Simulation summary

Task: estimate the r2SCAN meta-GGA result for Li3Fe5S8 [Pm].
Answer: atomic volume 20.0 Å³/atom

Q: What does r2SCAN meta-GGA give for TiNbMn₂Co₄ [R-3m, no. 166]?
A: The atomic volume is 12.9 Å³/atom.